hafnium titanium vanadium oxide (Hf$_2$TiVO$_8$) (Pmm2); HSE06; largest atomic spin magnetic moment 0.992 Bohr magnetons